At the PBEsol level, As₄Ga₂In₅Sb₃ (space group R3m, rhombohedral) (-2.4% uniaxial strain along [0001]) shows a lowest optical phonon at the zone centre (negative if imaginary) of 21.16 cm⁻¹.

At the r2SCAN level, CoMnSnTi (space group F4̄3m, cubic) (+3% biaxial strain in the (001) plane, other dimensions held) shows a lowest optical phonon at the zone centre (negative if imaginary) of 200.4 cm⁻¹.